DFT results

| Crystal | Space group | Functional | Remark | Alloy formation enthalpy from the I-42d parent compounds ZnSnSb2 and ZnSnP2 [meV per atom] |
|---|---|---|---|---|
| ZnSnSbP | Cc | r²SCAN | - | 27.10 |
| ordered ZnSnSb0.25P1.75 | P1 | rSCAN | doubtful: it includes the strain energy of another functional's geometry | 25.22 |
| ordered ZnSnSb1.5P0.5 | P1 | rSCAN | doubtful: it includes the strain energy of another functional's geometry | 23.66 |